Computed values

r2SCAN gives Ti on the Pt site (Ti_Pt) in Cu3Au-type PtCu3 (site fraction 1/8) an a-axis length of 3.685 Å, a mean dopant-site bond length (CN = 12) of 2.600 Å and a relative change in volume per atom of 0.180 %.
PBEsol gives the (110) surface of TiV2Ir (space group Ama2) (5.9 Å film) an electronic DOS in a window of about ±0.2 eV centered on the Fermi energy of 1.343 states/eV per atom.
r2SCAN+rVV10 gives CuPtF6 (space group P-1) a largest single-site spin moment (m_max) of 0.782 Bohr magnetons.
LDA predicts that a (110)-oriented slab of Au2Al intermetallic (approx. thickness 10 Å, Hg instead of the outermost Au) (remark: doubtful) has an electronic DOS in a window of about ±0.2 eV centered on the Fermi energy of 0.258 states/eV per atom.
HSE06 gives In on the Al site (In_Al) in Rb2LiAlF6 (rubidium lithium aluminum fluoride) (space group P-3m1, no. 164) (site fraction 1/6) a theoretical width of the largest electronic gap close to E_F of 8.502 eV and a theoretical energy gap between occupied and unoccupied states of 8.502 eV.
r2SCAN predicts that BaRhF6 (barium rhodium fluoride) (space group R-3m, no. 166) has an a-axis length of 7.470 Å and a c of 7.185 Å.
r2SCAN+SOC gives a neutral Ag vacancy in Ba2AgCu (space group P-1) (32-atom cell) an electronic DOS in a window of about ±0.4 eV centered on the Fermi energy of 0.751 states/eV per atom.
PBEsol predicts that CdSbO3 (space group R3, no. 146) has a second-order elastic constant C44 of 28.36 GPa, a maximum phonon frequency at Γ (simulation cell) of 634.5 1/cm and a polycrystalline Poisson's ratio ν (Hill average) of 0.371.
r2SCAN+SOC predicts that neutral Al on the C site (Al_C) (next to 6 Ti) in Ti3WAl2C2 (titanium tungsten aluminum carbide) (space group P3m1, no. 156) (32-atom cell, chemical potentials of the pure elements) has a defect formation energy of 6.74 eV.
PBEsol+U predicts that Mn on the Zn site (Mn_Zn) in LN-type ZnTiO3 (doped with 25% manganese) has a total spin magnetic moment of the cell of 5 Bohr magnetons and a largest single-site spin moment (m_max) of 4.510 Bohr magnetons.
sX-LDA gives a (110)-oriented slab of Ga2NP (roughly 9 angstroms thick, using the ordered phase's crystallographic axes, outermost phosphorus atoms replaced by antimony) an E_vac − E_VBM of 5.72 eV.
LDA gives a neutral H interstitial in Ag8Ga (space group I4/mmm) (27-atom cell) an electronic DOS in a window of about ±0.4 eV centered on the Fermi energy of 0.260 states/eV per atom.
HSE06 gives the (100) face of Zr4IrGa intermetallic (space group I422, no. 97) (slab thickness = 16.5 Å) an electronic DOS in a window of about ±0.2 eV centered on the Fermi energy of 0.710 states/eV per atom.
SCAN predicts that an ultrathin sheet of InAlS3 (indium aluminum sulfide) has an E_vac − E_CBM of 4.53 eV.
optB88-vdW gives a neutral Ba vacancy (V_Ba) in BaIrGa2 intermetallic (space group P63/mmc, no. 194) (periodic cell with 32 atoms) an electronic DOS in a window of about ±0.4 eV centered on the Fermi energy of 0.642 states/eV per atom.
HSE06 gives Na on the Ca site (Na_Ca) in matlockite-type CaHCl (site fraction 1/8) (remark: doubtful) a total spin magnetic moment of the cell of 0.500 Bohr magnetons and a largest single-site spin moment (m_max) of 0.077 Bohr magnetons.